First-principles data

formula, symmetry, theory, result
CaDyNi4P4, P4/mmm, r2SCAN meta-GGA, density 6.68 g/cm³; energy above competing phases -3 meV/atom; states at Fermi level 0.35 per eV per atom
Cu6Ge, R-3m, r2SCAN meta-GGA, density 8.97 g/cm³; energy above competing phases 35 meV/atom; cohesive energy 3.86 eV/atom; states at Fermi level 0.27 per eV per atom
Eu2CdZn, P4/mmm, r2SCAN+rVV10, density 7.41 g/cm³; energy above competing phases 2 meV/atom; cohesive energy 2.30 eV/atom; states at Fermi level 0.69 per eV per atom
Cu3AlS4, I-42m, r2SCAN meta-GGA, density 4.01 g/cm³; energy above competing phases 11 meV/atom; cohesive energy 4.02 eV/atom; states at Fermi level 0.80 per eV per atom
LaMn6Sn2Ge4, P6/mmm, r2SCAN meta-GGA, density 7.02 g/cm³; energy above competing phases 126 meV/atom; cohesive energy 3.70 eV/atom; states at Fermi level 0.52 per eV per atom
Y3GeS2, Immm, r2SCAN meta-GGA, density 4.91 g/cm³; energy above competing phases -9 meV/atom; cohesive energy 5.64 eV/atom; states at Fermi level 0.26 per eV per atom
Ti2Ni-type Hf2Co, -, r2SCAN meta-GGA, density 12.91 g/cm³; cohesive energy 6.01 eV/atom; states at Fermi level 0.802 per eV per atom
NaNb2Te4, P3m1, r2SCAN+rVV10, density 6.28 g/cm³; energy above competing phases 51 meV/atom; cohesive energy 4.16 eV/atom; states at Fermi level 0.59 per eV per atom